Calculated properties

crystal & space group & system & functional & surface energy of the most stable (001) termination in the Ba-rich limit [J/m2] \\
\hline
hexagonal Ba2 Ge3 Pt1 & P6/mmm, No. 191 & face: (0 0 1), rich: Ba & r2SCAN & 0.69 \\